Formula, Symmetry, System, Theory, Remark, Defect formation energy [eV]
Ta4Ru5Zn, P4/mmm, "neutral V(Ta) center (8-fold site), 40-atom cell, from the pure elements", GGA-PBEsol, -, 0.95
Ga6Al2N3As5, P1, "neutral V(Ga) center (site 4 of 6), 32-atom cell, from the pure elements", HSE, doubtful: it includes the strain energy of another functional's geometry, 2.16